{"formula": "titanium copper silver fluoride TiCuAgF8", "sg": "P3m1, #156", "case": "at 16 GPa", "xc": "r²SCAN", "V/N [Å³/atom]": 11.3}
{"formula": "intermetallic WZnAl2", "sg": "I-4m2, #119", "xc": "vdW-DF-cx", "V/N [Å³/atom]": 14.7}
{"formula": "Al2CS", "sg": "I-42d, #122", "xc": "SevenNet-l3i5 (machine-learned potential)", "V/N [Å³/atom]": 15.6}
{"formula": "AlInBi4Se8", "sg": "P2/m", "xc": "CHGNet 0.3.0 (machine-learned potential)", "V/N [Å³/atom]": 27.2}